DFT results

Task: estimate the PBEsol ΔSCF on r²SCAN+rVV10 geometries result for an F atom (in F5Mo; bonded to Mo; F-Mo 1.85 Å) of reacted MoF6 (split into F5Mo (on O and Ti) and F (on Ti)) on clean anatase-TiO₂(101) slab (adsorption density 0.86 nm⁻²) (remark: not checked against measurements; other products may be lower).
Answer: F 1s core-level shift (CLS) from the line of F bound to Mo in gas-phase MoF₆ -2.83 eV